Simulation summary

Q: What does DFT-LDA give for monoclinic In$_4$AlAs$_3$Sb$_2$ (Cm, No. 8)?
A: The computed bandgap energy is 0.00 eV.

Task: estimate the GGA-PBEsol result for a neutral O interstitial in Co2PtNi (P4/mmm) (32-atom cell, from the pure elements).
Answer: E$_f$ -0.46 eV

Task: estimate the r2SCAN meta-GGA result for the point defect $\mathrm{Nb_{Mo}}$ in Chevrel-phase Mo$_3$S$_4$ (1 in 12).
Answer: a-axis lattice constant 9.323 angstrom, c 10.95 angstrom, mean dopant-site bond length (CN = 10) 2.711 angstrom and change in cell volume per atom 1.612 %

Q: What does GGA-PBEsol give for the point defect $\mathrm{Rh_{Sn}}$ in NaCl-type SnSe (1 in 27) (remark: doubtful)?
A: The ΔE$_{sub}$ is 1.85 eV.

Task: estimate the GFN1-xTB (tight binding) result for As substituting for C in Si5C (P2/m) (1 in 4).
Answer: near-Fermi-level density of states (DOS, window half-width ≈ 0.4 eV) 0.158 states/eV per atom

Task: estimate the SevenNet-0 (machine-learned potential) result for the point defect $\mathrm{Ir_{Sb}}$ (3-fold site) in stibnite Sb$_2$S$_3$ (1 in 24) (remark: doubtful: it includes the strain energy of another functional's geometry).
Answer: ΔE$_{sub}$ 0.51 eV

Q: What does GGA-PBEsol give for an orthorhombic AuCu$_3$(110) slab (Pmmm, No. 47) (6.4 Å film)?
A: The surface energy per unit area is 1.39 J m⁻².

Task: estimate the GGA-PBEsol result for Fe6GaSi (P4/mmm).
Answer: a-axis lattice constant 3.955 angstrom and c 5.609 angstrom

Q: What does HSE06 hybrid DFT give for a rhombohedral Al$_3$B$_2$As$_5$(11-20) slab (R3m, No. 160) (5.6 Å film)?
A: The electron affinity (EA) is 4.12 eV.

Q: What does r2SCAN meta-GGA give for the point defect $\mathrm{C_{i}}$[0] in hexagonal TiNbGaC (P-6m2, No. 187) (32-atom cell, from the pure elements)?
A: The E$_f$ is 2.49 eV.

Task: estimate the BEEF-vdW result for cubic Mg$_6$Si$_2$N (Fm-3m, No. 225).
Answer: cell volume per atom 17.0 A^3/atom

Task: estimate the r2SCAN meta-GGA result for Nb2Pt9Au (P4/mmm).
Answer: near-Fermi-level density of states (DOS, window half-width ≈ 0.4 eV) 0.454 states/eV per atom

Q: What does r2SCAN meta-GGA give for the point defect $\mathrm{As_{Se}}$ (site 2 of 3) in a sheet of PtSSe (1 in 9)?
A: The a-axis lattice constant is 3.613 angstrom, the lattice parameter b is 18.86 angstrom, the geometric thickness (center to center of the outermost atoms) is 2.909 angstrom, the mean dopant-site bond length (CN = 3) is 2.447 angstrom and the change in the in-plane area per atom is 0.361 %.

Task: estimate the mBEEF result for a tetragonal YCu$_2$Ga$_2$(100) slab (P4/nmm, No. 129) (8.1 Å film).
Answer: work function Φ 4.22 eV

Task: estimate the TM result for the point defect $\mathrm{Br_{F}}$ (site 1 of 4) in monoclinic MgAu$_2$F$_8$ (P2$_1$/c, No. 14) (1 in 32) (remark: doubtful: it includes the strain energy of another functional's geometry).
Answer: ΔE$_{sub}$ 2.03 eV

Q: What does PET-MAD-S 1.6+D3(BJ) (machine-learned potential) give for trigonal Sn$_4$PtS$_8$Se$_2$ (P3m1, No. 156)?
A: The K$_0$ is 42 GPa.